Computed values

| compound | space group | case | functional | remark | result |
|---|---|---|---|---|---|
| Zr-site co-substituted BaZrO3 perovskite (1 Mg + 1 W, 8-f.u. cell) | - | zero-stress geometry in C2/m, lowest-energy atomic arrangement found, axes chosen so that apc ≤ bpc ≤ cpc | LDA | the same calculation in r2SCAN+rVV10 missed its lab check | soft TO mode frequency for E ∥ a 74 cm⁻¹; ω_soft (E ∥ b) 74 cm⁻¹; ω_soft (E ∥ c) 119 cm⁻¹; soft-mode dielectric strength normalised to the sum over all polar phonons (E ∥ a) 0.26; relative weight of the soft mode in the phonon part of the permittivity (E ∥ b) 0.26; soft-mode fraction of the ionic dielectric constant along c 0.27 |
| gas-phase ion-pair formation e⁻ + S(NEt2)2 → S(NEt2)⁻ + NEt2⁺ (rearranged) + e⁻ | - | - | ωB97M-V//ωB97X-D3(BJ) | not checked against measurements | thermochemical threshold at 0 K 5.85 eV |
| adsorbed SiH2Cl2 → adsorbed SiH2Cl + adsorbed Cl on Co/Si-terminated CoSi(100) bearing 3.2 Me-amd ligands per nm² | - | 1.56 nm² cell, Me-amd: N,N'-dimethylacetamidinate | harmonic transition-state theory on RPBE//rev-vdW-DF2 | the layer has a lower arrangement that the search missed; any barrier to entering the layer is left out | log10 of the reactive sticking coefficient at 300 °C, neglecting site blocking by the layer -24.4 |
| amorphous In-Ga-O with In:Ga = 1:5 | - | O atom (bonded to 1 In and 2 Ga; 3.92 Å from the defect) at an O vacancy (charge 0; the missing O was bonded to 3 Ga; nearest metals Ga at 1.5 Å, Ga at 1.5 Å, Ga at 3.4 Å, Ga at 3.7 Å and Ga at 3.7 Å) | LAK on r2SCAN geometries | such values missed their lab check; a learned potential made the glass; includes a lasting rearrangement of the glass | NQCC C_Q for ¹⁷O 5.00 MHz |
| polar orthorhombic (Pca21) ZrO2 with Ge on 6.25% of the cation sites and Sn on 6.25% of the cation sites | - | stress-free, one quasi-random Zr28Ge2Sn2O64 cell | PBEsol | not checked against measurements | lattice constant a 5.297 Å; b-axis lattice parameter 5.028 Å; cell parameter c 5.064 Å |
| unfunctionalized AlN(10-10) | - | ordered monolayer of the phosphonic acid C12H27O3P (R-PO(OH)2 → RPO3H* + H*, R = dodecyl, H* on a surface anion), areal density 4.32 nm⁻², 2-molecule supercell | optB88-vdW on rev-vdW-DF2 geometries | not checked against measurements; protons moved, so the layer isn't quite the equation's product; the molecules pull a cation off the surface, and may etch it | monolayer formation energy per molecule from the uncoated substrate and the vapor (negative values favorable) -7.12 eV |
| wurtzite gallium(III) nitride | #186 | As_N–Ca_Ga, charge 0, spin 1/2, about C3v symmetry, nucleus: Ga with 4 N at 1.94 to 1.95 Å, 4.52 Å from the atom with the most spin, mean of 6 alike | DD-PBE0 on HSE06 geometries | the isotropic part lacks core polarization | isotropic hyperfine parameter a(⁶⁹Ga) -5.58 MHz; axial hyperfine coupling constant b of ⁶⁹Ga (with A∥ = a + 2b) 1.18 MHz |
| the gas-phase protolysis TiBr2I2 + HI → TiBrI3 + HBr | - | - | transition-state theory with Eckart tunneling on PW6B95-D3(BJ)//ωB97X-D3(BJ) | the same calculation in ωB97M-V missed its lab check on rates | log10(k∞/cm³ molecule⁻¹ s⁻¹) at 100 °C -20.9; log10(k∞/cm³ molecule⁻¹ s⁻¹) at 200 °C -19.2; log10(k∞/cm³ molecule⁻¹ s⁻¹) at 300 °C -18.1; log10(k∞/cm³ molecule⁻¹ s⁻¹) at 400 °C -17.3 |
| bare Ni(111) surface | - | ordered monolayer of the amine C4H11N (R-NH2 → RNH2*, R = butyl), areal density 3.85 nm⁻², 1-molecule supercell | r2SCAN+rVV10 on rev-vdW-DF2 geometries | this kind of calculation missed its lab check; such changes were mostly too negative | work function shift ΔΦ on coating -2.70 eV |
| gaseous Ga(AsH3) | - | name: (arsine)gallium | binary-encounter-Bethe (BEB) theory on G0W0 levels//ωB97X-D3(BJ) | not checked against measurements | electron-impact ionization rate constant (Maxwellian EEDF, Te = 2 eV) 2.6e-15 m³/s; electron-impact ionization rate constant (Maxwellian EEDF, Te = 3 eV) 9.6e-15 m³/s; electron-impact ionization rate constant (Maxwellian EEDF, Te = 5 eV) 3.3e-14 m³/s; electron-impact ionization rate constant (Maxwellian EEDF, Te = 10 eV) 1.1e-13 m³/s |
| gas-phase reaction Ru(C2H5)Cp(CO)2 + Si(OH)2(OSiH3)2 → Ru(OSi(OH)(OSiH3)2)Cp(CO)2 + C2H6 | - | second reactant: a molecular model of a geminal silanol; surface modeled: silica | ωB97M-V//ωB97X-D3(BJ) | not checked against measurements; DFT didn't confirm the whole path | relative enthalpy ΔH of the singlet TS in step 1 of 2 at 298 K (separated reactants as zero) 113.2 kJ mol⁻¹ |
| trimolybdenum silicide | #223 | point defect N_i, lowest-energy site, N coordinated by 1 Si and 2 Mo, N from NH3 with H2 as by-product | PBEsol on rescaled r2SCAN geometries | not checked against measurements | dissolution energy neglecting zero-point vibrations 3.37 eV; ZPE-corrected solution energy (ZPE from r2SCAN) 2.97 eV |